| formula | symmetry | functional | remark | result |
|---|---|---|---|---|
| As1 Mg2 P1 Rb2 | P4mm | PBEsol | - | hole mass (harmonic mean over directions) 0.641 m_e; shear modulus (Hill average) 18.45 GPa; Young's modulus (Hill average) 45.01 GPa; elastic constant C11 68.26 GPa; elastic constant C12 8.90 GPa |
| CsK3NaH5 | Cm | r2SCAN | doubtful | hole mass (harmonic mean over directions) 2.467 m_e |
| Y3AlAs4 (yttrium aluminum arsenide) | R3m | PBEsol | - | hole mass (harmonic mean over directions) 1.369 m_e |
| MgTl2Se4 (magnesium thallium selenide) | P-42m | r2SCAN | - | hole mass (harmonic mean over directions) 0.253 m_e |
| Ge1 Se12 Si3 Sn4 | P1 | r2SCAN+rVV10 | - | hole mass (harmonic mean over directions) 0.656 m_e; highest zone-centre vibration of the computed cell 474.9 cm⁻¹; energy of mixing from SnGeSe3 and SnSiSe3 in the P21/c structure 0.994 meV/atom |
| Ga4PAs2Sb | P-4m2 | r2SCAN | - | hole mass (harmonic mean over directions) 0.122 m_e; shear modulus (Hill average) 44.81 GPa; Young's modulus (Hill average) 110.8 GPa; elastic constant C11 136.7 GPa; elastic constant C12 23.34 GPa |
| Sc2SnSe4 (scandium tin selenide) | Fd-3m | TM | - | hole mass (harmonic mean over directions) 0.434 m_e |
| Zn2In3GaO8 (zinc indium gallium oxide) | R-3m | EV93 | doubtful | hole mass (harmonic mean over directions) 1.556 m_e |
| C3 Ca3 Se1 | P-6m2 | HLE17 | - | hole mass (harmonic mean over directions) 0.819 m_e |
| BeCd4Te5 | I-4 | HSE06 | - | hole mass (harmonic mean over directions) 0.251 m_e |
| Pb2 S2 Se1 Zn1 | C2/c | vdW-DF-cx | - | hole mass (harmonic mean over directions) 0.374 m_e |
| MgPSe2Br | C2/m | mTASK | - | hole mass (harmonic mean over directions) 1.023 m_e |